Calculations on a Zn atom (bonded to 4 O; 3.89 Å from the defect) at an O vacancy holding one H (charge -1; as H on metal; the missing O was bonded to 1 In, 1 Ga and 2 Zn; nearest metals Zn at 1.8 Å, In at 2.0 Å, Ga at 2.2 Å, Zn at 2.3 Å and In at 3.4 Å) in amorphous InGaZnO4 (cooled at 270 K/ps) with DFT (r2SCAN) (remark: such values missed their lab check; a learned potential made the glass; it may ionize in a larger cell; metals trap two of the electrons, and in HSE06 such forms are almost never as stable as charge +1; includes a lasting rearrangement of the glass) yield a ⁶⁷Zn NQCC (C_Q) of 30.6 MHz and a ηQ of 0.42.